Calculated properties

At the r2SCAN+rVV10 level, a free-standing wurtzite (P6_3mc) ZnO(10-10) slab with 6 cation layers (2 adsorbed HCl per face in a 2×1 cell (34 Å²)) (remark: not checked against measurements) shows a mean bond length of Cl bound to 2 cations (at the surface) of 2.41 Å, a mean Bader charge of Cl bound to 2 cations (at the surface) of -0.64 e, a mean bond length of O bound to 4 cations (at the surface) of 2.00 Å, a mean Bader charge of O bound to 4 cations (at the surface) of -1.26 e, a mean bond length of OH bound to 3 cations (at the surface) of 2.04 Å and a mean Bader charge of OH bound to 3 cations (at the surface) of -0.65 e.
At the r2SCAN+rVV10 level, a vacuum-separated Hf0.5Zr0.5O2 (111) slab containing 5 cation planes and constructed from the non-centrosymmetric orthorhombic structure (space group Pca2_1) (polarization along c, alternating Hf and Zr planes, 1 O per 45 Å² cell on each surface replaced by 2 Cl each) (remark: not checked against measurements; it may have no barrier to the lower form; only metastable) shows a mean bond length of Cl bound to 2 cations (at the polarization's positive face) of 2.69 Å, a mean Bader charge of Cl bound to 2 cations (at the polarization's positive face) of -0.70 e, a mean bond length of Cl bound to 3 cations (at the polarization's positive face) of 2.75 Å, a mean Bader charge of Cl bound to 3 cations (at the polarization's positive face) of -0.72 e, a mean bond length of O bound to 3 cations (at the polarization's positive face) of 2.13 Å and a mean Bader charge of O bound to 3 cations (at the polarization's positive face) of -1.30 e.
At the r2SCAN+rVV10 level, a vacuum-separated ZrO2 (001) slab containing 6 cation planes and constructed from the non-centrosymmetric orthorhombic structure (space group Pca2_1) (bulk polarization along c, both surfaces with 1 HCl adsorbed apiece per 27 Å² cell, surface polarity assigned as cleaved) (remark: not checked against measurements; the film left that phase as it relaxed, and what it became depends on the search) shows a mean bond length of Cl bound to 2 cations (at the polarization's positive face) of 2.71 Å, a mean Bader charge of Cl bound to 2 cations (at the polarization's positive face) of -0.70 e, a mean bond length of O bound to 2 cations (at the polarization's positive face) of 1.96 Å, a mean Bader charge of O bound to 2 cations (at the polarization's positive face) of -1.21 e, a mean bond length of O bound to 3 cations (at the polarization's positive face) of 2.10 Å and a mean Bader charge of O bound to 3 cations (at the polarization's positive face) of -1.32 e.